Calculated properties

Within HSE06+D3(BJ), ZrS2 [R-3m] is found to have a computed smallest direct gap of 2.430 eV.
Within r²SCAN, MgCoPb [P4/nmm] is found to have a bulk modulus of 72 GPa.